DFT results

Calculations on monoclinic ZrO$_2$ (-3% equibiaxial strain in (001)) with DFT (PBEsol) yield a first-shell O bond distance (max.) of 2.275 Å and a (001) out-of-plane strain of 3.214 %.

Calculations on MgSnO$_2$ in Pm, #6 with HSE06@PBE yield a calculated band-gap energy of 2.17 eV.